Within LAK + Boltzmann transport with a constant relaxation time, NiRhP (P-62m) (r2SCAN structure) (remark: the same calculation in r2SCAN missed its lab check on Hall coefficients for a constant mean free path; the mean Hall coefficient's sign depends on the scattering that is assumed) is found to have an ordinary Hall coefficient for B ∥ a and ωcτ ≪ 1 at 295 K (RH < 0 for electrons) of 1.53 ×10⁻¹⁰ m³/C, an ordinary weak-field Hall coefficient at 295 K with the field along the c axis (negative for electron-like carriers) of -3.11 ×10⁻¹⁰ m³/C and a 295 K ordinary Hall coeff. (low field, avg. over directions, − for electrons, + for holes) of -0.021 ×10⁻¹⁰ m³/C.
SrRu2P2 (I4/mmm) (r2SCAN structure) was studied in HSE06 + Boltzmann transport with a constant relaxation time (remark: the same calculation in r2SCAN missed its lab check on Hall coefficients for a constant mean free path), where its ordinary Hall coefficient for B ∥ a and ωcτ ≪ 1 at 295 K (RH < 0 for electrons) equals 4.58 ×10⁻¹⁰ m³/C, its ordinary weak-field Hall coefficient at 295 K with the field along the c axis (negative for electron-like carriers) equals -9.51 ×10⁻¹⁰ m³/C and its 295 K ordinary Hall coeff. (low field, avg. over directions, − for electrons, + for holes) equals -0.119 ×10⁻¹⁰ m³/C.